compound	symmetry	theory	remark	result
Ge5Si9	R3m	DFT (PBEsol)	doubtful: the gap is so narrow that the bands may be inverted	directionally averaged hole effective mass (harmonic mean) 0.169 m0
InGa$_{3}$Al$_{2}$N$_{6}$	#156	revPBE+D3(BJ)	-	cell volume per atom 11.7 Å³ per atom